When La₂Pd₅PtSi in Cm is calculated with DFT (r2SCAN), the average distance from La to its 15 nearest neighbors is 3.229 Å.